Simulation summary

We ran r2SCAN on In2AlPAs2 (P3m1) and found that its electron effective mass is 0.07 electron masses.
When GaZn$_2$AgS$_4$ (I-42m) is calculated with r2SCAN+D4, the electron effective mass is 0.19 electron masses.
When ordered Cd$_{0.75}$Mg$_{0.25}$S$_{0.25}$Te$_{0.75}$ (R3m) is calculated with LDA, the electron effective mass is 0.08 electron masses.
We ran LDA on Ba4N2FBr (R-3m) and found that its electron effective mass is 0.59 electron masses.
We ran SOGGA on NbS$_2$H (R3m) and found that its electron effective mass is 0.69 electron masses.
When MgRbAsBr$_6$ (P312) is calculated with r2SCAN, the electron effective mass is 1.67 electron masses.
When ordered Ga$_{0.5}$Al$_{0.5}$N (P3m1) is calculated with PBEsol, the electron effective mass is 0.23 electron masses.
When ordered Mg$_{0.5}$Cd$_{0.25}$Zn$_{0.25}$Se$_{0.5}$S$_{0.5}$ (Amm2) is calculated with OFR2, the electron effective mass is 0.19 electron masses.
We ran r2SCAN on Li$_3$SbS$_3$Te (R3m) and found that its electron effective mass is 0.62 electron masses.
When CuKS (P-6m2) is calculated with revTPSS, the electron effective mass is 0.15 electron masses.
When Zn$_2$ScSbSO$_5$ (P1) is calculated with r2SCAN, the electron effective mass is 0.32 electron masses.
We ran MVS on ordered Cd$_{0.5}$Hg$_{0.5}$Se$_{0.25}$Te$_{0.75}$ (P3m1) and found that its electron effective mass is 0.13 electron masses.
We ran LDA+SOC on PdBa$_2$Se (R-3m) (remark: doubtful) and found that its electron effective mass is 0.18 electron masses.
We ran GLLB-SC on ordered Mg$_{0.5}$Cd$_{0.5}$GeP$_2$ (I-4) (remark: doubtful) and found that its electron effective mass is 0.25 electron masses.
When NbKO$_2$ (R3m) is calculated with vdW-DF-cx, the electron effective mass is 0.72 electron masses.
When KIrS2 (P-3m1) is calculated with HSE06, the electron effective mass is 0.43 electron masses.
We ran r2SCAN on VLiO$_3$ (Cm) and found that its electron effective mass is 1.97 electron masses.
We ran BEEF-vdW on ZnCaO$_2$ (P3$_1$21) and found that its electron effective mass is 0.40 electron masses.
We ran HLE16 on SnK$_2$BrI$_3$ (Immm) and found that its electron effective mass is 0.21 electron masses.
We ran HSE06 on SnSi$_3$GeO$_9$ (C2) (remark: doubtful) and found that its electron effective mass is 1.58 electron masses.
We ran EV93 on Li2PbS3 (Imm2) and found that its electron effective mass is 0.53 electron masses.
When TlY$_2$CsSe$_4$ (P-6m2) is calculated with optB88-vdW, the electron effective mass is 0.69 electron masses.
When CsZnInBr6 (P312) is calculated with r2SCAN, the electron effective mass is 0.67 electron masses.
We ran r2SCAN on RbMgAuSe2 (Cmme) and found that its electron effective mass is 0.35 electron masses.